{"compound": "Ni4Cu3In3", "space_group": "P2/m", "method": "MS1", "remark": "doubtful: the cell isn't fully relaxed", "formation energy [eV/atom]": 0.07}
{"compound": "B5Al2Sb7", "space_group": "I-4m2", "method": "PBEsol", "formation energy [eV/atom]": 0.35}
{"compound": "Al2Co4RuCr", "space_group": "R-3m", "method": "HSE06", "remark": "doubtful: the cell isn't fully relaxed", "formation energy [eV/atom]": -0.25}
{"compound": "Cu2SiSe3", "space_group": "Cm", "system": "ordered, space group Cm", "method": "LDA", "remark": "doubtful: it includes the strain energy of another functional's geometry", "formation energy [eV/atom]": -0.17}
{"compound": "Na2TiN2", "space_group": "P-3m1", "method": "HSE06", "formation energy [eV/atom]": -0.59}
{"compound": "calcium metaniobate (CaNb2O6)", "space_group": "P4/mmm", "method": "PBEsol", "formation energy [eV/atom]": -2.93, "experiment": "CaNb2O6 (Pbcn): formation enthalpy = -2675.2 kJ/mol (298 K)"}
{"compound": "SRO (SrRuO3)", "space_group": "P63mc", "method": "r2SCAN", "formation energy [eV/atom]": -1.94}
{"compound": "Al2B2P3N", "space_group": "P3m1", "method": "PBEsol", "formation energy [eV/atom]": -0.48}
{"compound": "AgCuIn2Te4", "space_group": "I-42m", "method": "AM05", "remark": "doubtful: it includes the strain energy of another functional's geometry", "formation energy [eV/atom]": -0.22}
{"compound": "LuCaSi2", "space_group": "Amm2", "method": "HSE06", "formation energy [eV/atom]": -0.62}
{"compound": "VRuO3", "space_group": "R-3", "method": "PBEsol", "formation energy [eV/atom]": -1.61}
{"compound": "TaPt2Ni", "space_group": "I4/mmm", "method": "rev-vdW-DF2", "formation energy [eV/atom]": -0.67}